DFT results

Crystal	Symmetry	Case	Theory	Remark	Result
LiBeSb	F-43m, no. 216	-	r2SCAN meta-GGA	-	max(m_e*, m_h*) over all directions 0.42 m₀
Sb2SeI	P-3m1	-	rev-vdW-DF2	-	volume per atom 33 Å^3/atom
NeHfCl3	P63/mmc, no. 194	-	r2SCAN meta-GGA	-	volume per atom 28 Å^3/atom
CsIr2P2	I4/mmm, no. 139	-	DFT (PBEsol)	-	lowest principal resistivity ρ_min at 300 K (phonon scattering only) 15.82 uOhm cm; ρ_max/ρ_min over crystal directions 5.86; ρ_ph(77 K) from Ziman's resistivity formula 3.20 uOhm cm; temperature coefficient of resistivity (TCR) due to electron-phonon scattering at 300 K 0.38 % per K; electron momentum relaxation time at 300 K (Drude model) 18.9 fs; PBEsol plasma energy 3.44 eV
La6BiO6(SeO3)2(OH)Se2	P1	-	r2SCAN meta-GGA	-	volumetric mass density 5.95 g/cm³; cohesive energy (E_coh) 5.57 eV per atom
AsTeI	P3m1, no. 156	gap: HSE06, wavelength: 589, thickness: 500	r2SCAN+rVV10 with independent particles and HSE06's gap, where absorption reaches 1 per μm	by direct transitions alone, 0.12 eV above the indirect gap	photon energy at which the absorption coefficient reaches 1 μm⁻¹ 1.55 eV
K3Cu3P2	Cmcm, no. 63	gap: own, wavelength: 589, thickness: 500	an independent-particle absorption spectrum with spin-orbit coupling (r2SCAN, with r2SCAN+rVV10's shift)	-	computed SOC-included offset of the absorption edge above E_g 0.17 eV; n(589 nm) with SOC 3.55; Δn (589 nm, with SOC) 0.957
Li4AlH3O2	R-3m, no. 166	-	HSE06 hybrid DFT	-	computed direct band gap 5.11 eV
Rb2AuTl	I4/mmm, no. 139	-	r2SCAN meta-GGA	-	spectral width of the transparent region above the lowest plasmon frequency 0.29 eV; width of the energy window where the principal components of Re ε differ in sign 0.00 eV; chroma in the L*a*b* color space 4; lightness L* 59; red–green coordinate a* -4; b* value 1
Ba3Hg2O5	P-3m1, no. 164	-	r2SCAN+rVV10	-	formation energy from the elements -2.0 eV per atom
ScTeCl	Cccm, no. 66	-	r2SCAN+rVV10	-	magnetization M 0.0 μ_B/atom
BaAgSb	P63/mmc, no. 194	-	r2SCAN+rVV10	without LO-TO splitting	maximum zone-center phonon frequency (no LO-TO splitting) 147 cm-1